compound  symmetry  functional  computed energy band gap [eV]
BiRhSe  P2$_1$3, No. 198  HSE06  0.7